Calculated properties

LDA predicts that rhombohedral Al2CoFe4 (0001) [No. 166] (11.5 Å film) (remark: doubtful: it includes the strain energy of another functional's geometry) has a surface energy γ of 3.37 J m⁻². PBEsol gives monoclinic KNaO2Zn (110) [No. 15] (9.7 Å film) a surface energy γ of 0.57 J m⁻². r²SCAN+D3(BJ) gives triclinic Ca2MoN3 (001) [No. 2] (11.8 Å film) a surface energy γ of 1.17 J m⁻². HSEsol predicts that hexagonal GeNi3Si2Ti3 (10-10) [No. 189] (10.5 Å film) (remark: doubtful: it includes the strain energy of another functional's geometry) has a surface energy γ of 2.99 J m⁻². r2SCAN predicts that monoclinic CoNi2Si2Ti (100) [No. 11] (11.4 Å film) has a surface energy γ of 2.01 J m⁻². r²SCAN+rVV10 predicts that cubic CoGaHfNi (110) [No. 216] (8.5 Å film) (remark: doubtful: it includes the strain energy of another functional's geometry) has a surface energy γ of 2.35 J m⁻². r²SCAN+rVV10 gives the (100) surface of Cr2MnZnF8 [C2/m] (3.4 Å film) (remark: not the ground state; doubtful: it includes the strain energy of another functional's geometry) a surface energy γ of 0.77 J m⁻². AM05 predicts that the (101) surface of Zr4PtGa [P4/mcc] (8.4 Å film) (remark: doubtful: it includes the strain energy of another functional's geometry) has a surface energy γ of 1.94 J m⁻².